Calculated properties

amorphous InGaZnO4 of low density (5.24 g/cm³), In atom (bonded to 5 O at 2.07 to 2.21 Å), defect-free, quenched sample 1 by HSE06 on r2SCAN geometries (remark: such values missed their lab check, which had only other elements; a learned potential made the glass) → ¹¹⁵In NMR quadrupolar coupling parameter C_Q 296 MHz